PBEsol ΔSCF on r2SCAN+rVV10 geometries predicts that a surface Ru atom (bonded to 9 Ru, and to N of the adsorbate; 0.1 Å above the adsorbate-free surface's top heavy atom; one of 3 alike) beside reacted W(NtBu)2(NMe2)2 (split into C10H24N3W (on Ru) and C2H6N (on Ru)) on uncovered (0001) face of ruthenium (coverage = 0.63/nm2) (remark: its lab check passed, but had no case like this; other products may be lower) has an EB(Ru 3d5/2) (EF = 0, calibrated to one experimental line) of 279.88 eV and a Ru 3d5/2 relative binding energy (substrate line set to zero) of -0.11 eV. r2SCAN ΔSCF on r2SCAN+rVV10 geometries predicts that a surface Ru atom (bonded to H, 6 Al and 4 Ru; level with the adsorbate-free surface's top heavy atom; one of 2 alike) beside reacted PH3 (split into HP (on Ru) and 2 × H (on Ru)) on clean RuAl(110) slab (coverage = 1.00/nm2) (remark: its lab check passed, but had no case like this; its calibration, in a metal, may not carry over; other products may be lower) has an EB(Ru 3d5/2) (EF = 0, calibrated to one experimental line) of 278.61 eV.